DFT results

pristine Cu(111), Mo atom (in Cl3MoO; bonded to O and 3 Cl, and to 2 Cu of the surface) of the adsorbed product of the step MoOCl4 → MoOCl3* + Cl*, coverage 1.14 × 10¹⁴ cm⁻²
functional: RPBE ΔSCF on r2SCAN+rVV10 geometries
remark: not checked against measurements; may be in another magnetic state; the product may have lower forms; less sure for a transition metal in a compound
work-function-corrected Mo 3d5/2 binding-energy shift (φ of the adsorbate-free surface added) relative to Mo coordinated by O and 4 Cl in the free MoOCl4 molecule: -6.25 eV